First-principles data

According to r2SCAN meta-GGA, CdZnP2O7 (C2) has an energy gain upon hole self-trapping of 0.64 eV and a hole polaron level above the VBM of 2.05 eV.
At the r2SCAN meta-GGA level, CO$_{2}$-V shows an energy gain upon hole self-trapping of 0.72 eV and a hole polaron level above the VBM of 2.41 eV.